First-principles data

Crystal & Symmetry & Method & Lowest optical vibration at Γ [cm⁻¹] \\
\hline
GdSn22SbO48 & Cmm2 & r2SCAN meta-GGA & 45 \\